Calculated properties

MEAM (force field) predicts that Mn (space group Im-3m) has a shear modulus (Hill average) of 39.73 GPa, a Young's modulus (Hill average) of 108.7 GPa, an elastic constant C11 of 153.6 GPa, an elastic constant C12 of 127.9 GPa, an elastic constant C44 of 80.75 GPa and a Poisson's ratio (Hill average) of 0.367. Measurements on Mn (I-43m) find a Young's modulus of 201.6 GPa (298 K) and a Poisson's ratio of 0.24 (polycrystal, derived from measured elastic moduli). Measurements on Mn (α, I-43m) find a shear modulus of 79.5 GPa.
PBE gives a sheet of WReSSe3 (remark: doubtful) a work function of 3.95 eV.
PBE gives Sr2ZnS3 (space group Pnma) (under biaxial strain of +1.2% in the (001) plane) a hole mass (harmonic mean over directions) of 0.636 m_e, an energy relative to the unstrained cell of 1.641 meV/atom and a mean in-plane stress, positive in tension of 0.982 GPa.
rev-vdW-DF2 gives NbVN2 (space group Pmma) (under biaxial strain of +1.5% in the (010) plane) a calculated band gap of 0.00 eV.
LDA predicts that ordered CdSnS1.5Te0.5 (space group Pmmm) (remark: doubtful: it includes the strain energy of another functional's geometry) has a formation energy of -0.43 eV/atom.
PBE gives NbVC (space group P3m1) a formation energy of -0.48 eV/atom.
PET-OMat-S (machine-learned potential) gives Fe4Ni (space group C2/m) a volume of 11.6 Å³/atom.
PBEsol gives Zn2SSe (space group R3m) a lattice constant a of 3.887 Å, a lattice constant c of 19.07 Å, a density of 4.828 g/cm³ and a mean distance to the nearest neighbour of 2.350 Å.